Task: estimate the r²SCAN result for a substitutional Ir dopant in tungsten (Im$\bar{3}$m, cubic).
Answer: q$_{Bader}$(Ir) -1.32 e, Ir magnetic moment 0 Bohr magnetons, trace of the relaxation volume tensor -1.2 Å3 and minimum Ir-W distance 2.77 Å